| Compound | Symmetry | System | Theory | Remark | Result |
|---|---|---|---|---|---|
| hydroxylated α-cristobalite SiO2(101) (single silanols, 4.9 OH/nm²) | - | O atom (in HORu; bonded to H and Ru; accepting an H bond from O) of the adsorbed product of the step O-Ru(EtCp)* + H2O + H2O → O-Ru(OH)* + EtCpH + H2O (earlier: Ru(EtCp)(dmpd) binds at O-H and loses dmpd as Hdmpd; dmpd = 2,4-dimethylpentadienyl), adsorption density 0.61 nm⁻² | PBEsol ΔSCF on r²SCAN+rVV10 geometries | not checked against measurements; the product may have lower forms | O 1s CLS relative to O coordinated to 2 H in an isolated H2O molecule -2.04 eV |
| one O2 molecule on unsupported monolayer 1H-MoS2 with a double S vacancy spanning both faces at the shortest possible distance | - | in the physisorbed state | rev-vdW-DF2 on r²SCAN+rVV10 geometries | the molecule can also react with the sheet | total magnetic moment 2 μ_B |
| AlN | - | Zn(i) center, charge state q = 0 | HSE06 (partly with r²SCAN force constants) + T-matrix | not checked against measurements | f_res,min from the phonon scattering phase shifts, sharp or broad resonance 2.5 THz |
| MgO | - | Cu(Mg) center, spin magnetic moments of 1 and 0 μB in charge states 0 and -1, respectively | HISS + one-dimensional multiphonon theory with HSE06 coupling | such values missed their lab check badly, and real capture can be far faster | direct multiphonon electron capture cross-section at 300 K, charge state 0 6e-20 cm² |
| hydroxylated monoclinic HfO2(-111), with 2.3 terminal OH and 2.3 bridging OH per nm² | - | band of the symmetric Hf-O stretch of OH bonded to two Hf (mixed with the bend of OH bonded to two Hf; one mode per cell) at the reacting site after the step OH* + MeSO3H → O3SMe* + H2O, 1.3 nm² cell | GGA-PBEsol | such values missed their lab check in r2SCAN+rVV10; the product may have lower forms; less sure, as it couples to atoms that were held | harmonic vibrational wavenumber ν̃ 451 cm⁻¹ |
| gaseous SnFCl | - | name: chlorofluorotin | G0W0@ωB97X-D3(BJ)//ωB97X-D3(BJ) | not checked against measurements | ionisation energy of occupied level 8, counted from the highest, degenerate levels grouped 24.5 eV; ionisation energy of occupied level 9, counted from the highest, degenerate levels grouped 35.0 eV |
| Si | Fd-3m | interstitial Ag at the 90° Shockley partial, Burgers vector 1/6⟨112⟩, line along ⟨110⟩, glide plane (111), core structure: glide set, with the double-period reconstruction, one defect per 15.4 Å of line | HSE06 on r²SCAN geometries | the same calculation in r2SCAN missed its lab check | defect–dislocation binding energy for q = +1, positive for attraction 1.00 eV |
| reaction Ta((CH3)3CN)(N(CH3)2)(NH)* + H* → Ta((CH3)3CN)(NH)* + HN(CH3)2* on N-terminated ε-TaN(10-11) | - | - | optB88-vdW//rev-vdW-DF2 | the same calculation in rev-vdW-DF2 missed its lab check; the saddle is only one stage's, and another may be higher; DFT didn't follow the whole path | activation energy relative to the separately adsorbed reactants 2.49 eV |
| reaction of adsorbed CoCl2 with adsorbed hydrogen to form adsorbed CoCl and adsorbed HCl on Al/Co-terminated CoAl(110) carrying 6.6 preadsorbed H atoms per nm² | - | surface cell area 0.91 nm² | rev-vdW-DF2 | this method missed its lab check on clean surfaces' barriers; only an estimate, as no saddle converged | activation energy relative to the separately adsorbed reactants 1.30 eV; reverse Ea relative to isolated adsorbed products 0.15 eV; ΔEa,app (covered − clean), with gas-phase reference states -0.39 eV |
| tetragonal P42/nmc Hf0.5Zr0.5O2 (100) film sandwiched between Ru(0001) electrodes under short-circuit conditions | - | 8 cation planes thick, ordered alloy, clamped to the polar phase's lattice, pseudocubic indices, fourfold axis in the plane along the polar phase's long axis, hcp Ru strained to fit the film, abrupt single-domain model | r²SCAN+rVV10 | not checked against measurements; the electrode is strained by up to 5.9% | out-of-plane polarization change ΔPz from cubic fluorite to the film-center structure at zero field 8.1 μC cm⁻²; D (mid-film) 7.9 μC cm⁻²; perpendicular strain ε⊥ at the centre of the film, measured from bulk with the same in-plane lattice 0.3 % |
| HfOF2 in amorphous form | - | reaction Hf* + 4 F* + 4 HCOOH(g) → Hf vacancy + Hf(HCOO)4(g) + 4 HF(g) at a top Hf atom (originally bonded to 6 F), 1.39 nm² surface cell | ωB97M-V//r²SCAN+rVV10 | r2SCAN+rVV10 missed its lab check on which materials etch; one site of one small amorphous model | energy of the overall reaction per atom removed 3.54 eV |
| O interstitial in the interfacial region of Al2O3 on Ga-terminated (001) GaAs | - | 2.4 Å into the GaAs from interface 2, the lower cation-terminated (001) face of GaAs against Al2O3, bonded to 1 As + 1 Ga at charge 0, bonded to 4 Ga at charge -2 | r²SCAN | one site in one model; one charge is only metastable; its depth differs with its charge; the same calculation in HSE06 missed its lab check | thermodynamic charge transition level ε(0/-1) referenced to the GaAs valence band maximum 2.38 eV; thermodynamic charge transition level ε(0/-2) referenced to the GaAs valence band maximum 1.20 eV |